{"formula": "Al-terminated D022 Al3Nb(001) with a flat, clean surface", "case": "primitive surface unit cell", "xc": "r²SCAN", "remark": "not checked against measurements", "fraction of electrons reflected into a different band": 0.02}
{"formula": "fluorite NiSi2(110) with a flat, clean surface", "case": "primitive surface unit cell", "xc": "r²SCAN", "remark": "not checked against measurements", "fraction of electrons reflected into a different band": 0.07}